First-principles data

Zr2CB [#123] by DFT (PBEsol) → elastic Debye temperature 619.4 K